We ran r2SCAN on Ta in Im-3m (under a constant hydrostatic pressure of 8 GPa, in tension along [111], other stresses relaxed, stress and strain counted from the hydrostatic state) and found that its interatomic distance for the most elongated Ta–Ta neighbor pair under 10% tensile strain is 3.108 Å, its interatomic distance for the most elongated Ta–Ta neighbor pair under 12.5% tensile strain is 3.178 Å, its interatomic distance for the most elongated Ta–Ta neighbor pair under 15% tensile strain is 3.249 Å, its interatomic distance for the most elongated Ta–Ta neighbor pair under 17.5% tensile strain is 3.320 Å and its interatomic distance for the most elongated Ta–Ta neighbor pair under 20% tensile strain is 3.390 Å.